amorphous InGaZnO4 of low density (4.75 g/cm³), In atom (neighbours O at 2.10, 2.10, 2.11, 2.19 and 2.20 Å; nearest metal In at 3.15 Å; 2.34 Å from the defect) at an O vacancy (charge +1; the missing O was bonded to 1 In, 2 Ga and 1 Zn; nearest metals Ga at 1.9 Å, Ga at 2.1 Å, In at 2.3 Å, Zn at 2.5 Å and Ga at 2.9 Å) / LAK on r²SCAN geometries (remark: not checked against measurements; a learned potential made the glass; the isotropic part lacks core polarization; this form is never the stable one in HSE06) / isotropic hyperfine interaction with the indium-115 nucleus: 142 MHz / principal value of A(¹¹⁵In) with the smallest magnitude: 138 MHz / middle eigenvalue of the In-115 hyperfine matrix (ordered by magnitude): 139 MHz / largest-magnitude principal value of the ¹¹⁵In hyperfine tensor: 151 MHz